DFT results

| formula | space group | system | theory | remark | result |
|---|---|---|---|---|---|
| FrK2F3 | P-3m1 | +1.2% uniaxial strain along [0001] | r²SCAN | without LO-TO splitting | ω_max(Γ) 272 cm^-1 |
| MgZnZr6O2 (magnesium zinc zirconium oxide) | Fm-3m, #225 | - | HSE06 | doubtful: the cell and its end members may not have kept one structure | mixing energy relative to MgZr3O and ZnZr3O in the Pm-3m structure 6.529 meV per atom |
| HgGaAlTeSe3 | P1 | - | PBEsol | - | formation energy from the elements -0.50 eV/atom |
| L12 Al3Ti | Pm-3m, #221 | [110] axis strained uniaxially by -0.5% | vdW-DF3-opt1 | - | lowest ω_opt(Γ) (< 0 if imaginary) 255.7 cm^-1 |
| Ga9NAs8 | P31m | - | GFN1-xTB (tight binding) | without LO-TO splitting | ω_max(Γ) 318 cm^-1 |
| intermetallic NiRhCu8 | P2/m, #10 | - | HSE06 | - | electronic density of states near the Fermi level (within about 0.2 eV) 0.317 states/eV per atom |
| Cd2SePo | I-42d, #122 | - | HSE06 | - | largest normal-mode wavenumber at the simulation cell's Brillouin-zone center 173.4 cm^-1 |
| In2YCsI4Br2 | P1, #1 | - | LDA | - | hole effective mass mh* harmonically averaged over directions 0.769 m_e; mixing energy relative to CsYIn2Br6 and CsYIn2I6 in the R3 structure -2.581 meV per atom |
| Cu4Pt | C2/m | - | SevenNet-l3i5 (machine-learned potential) | - | volume per atom 12.6 Å³/atom |
| Al3Ga4P3Sb4 | R3m, #160 | +4.5% [0001]/[1-100] shear strain | r²SCAN | without LO-TO splitting | ω_max(Γ) 434 cm^-1 |
| CoNiAg | I4mm | - | PBEsol+SOC | - | electronic density of states near the Fermi level (within about 0.2 eV) 0.990 states/eV per atom; largest on-site spin moment 1.741 Bohr magnetons; magnitude of the largest atomic orbital magnetic moment 0.084 Bohr magnetons |
| MgHfSe3 (magnesium hafnium selenide) | R-3, #148 | - | PET-OMat-S (machine-learned potential) | - | isotropic shear modulus μ (Hill approximation) 25.21 GPa; E_VRH 66.30 GPa; stiffness matrix element C11 96.14 GPa; stiffness matrix element C12 45.82 GPa; stiffness matrix element C13 40.00 GPa; stiffness matrix element C33 94.14 GPa |
| SrVF6 (strontium vanadium fluoride) | R-3m, #166 | -1% (11-20) biaxial strain | HSE06 | doubtful: the cells may differ in a second way, such as a distortion that only some of them made, so their differences needn't come from the stated change; without LO-TO splitting | ω_max(Γ) 645 cm^-1 |
| AgYSeS | Cm, #8 | - | PBEsol | - | mean electronic dielectric constant ε∞ 8.010; static refractive index n(0) averaged over directions 2.830 |
| HfLi2Br2I4 | C2/m, #12 | - | AM05 | doubtful | hole effective mass mh* harmonically averaged over directions 1.450 m_e |
| IrCuZnSn | I-4m2 | - | r²SCAN | - | density 12.20 g/cm3; nearest-neighbor distance averaged over all atoms 2.753 angstrom; a-axis lattice constant 3.949 angstrom; c-axis lattice parameter 7.677 angstrom; mean distance d_avg of the 12 nearest atoms from the Sn site 2.766 angstrom |